Crystal, Case, Method, Remark, Indium-115 quadrupolar coupling C_Q [MHz]
InGaZnO4 quenched into the amorphous state at 3 K ps⁻¹, "In atom (bonded to 5 O; to 6 O without the defect; 2.48 Å from the defect) at an O vacancy (charge 0; the missing O was bonded to 2 In, 1 Ga and 1 Zn; nearest metals Ga at 1.5 Å, Zn at 1.8 Å, In at 2.0 Å, In at 2.5 Å and Zn at 3.3 Å)", HSE06 on r2SCAN geometries, "such values missed their lab check, which had only other elements; a learned potential made the glass", -204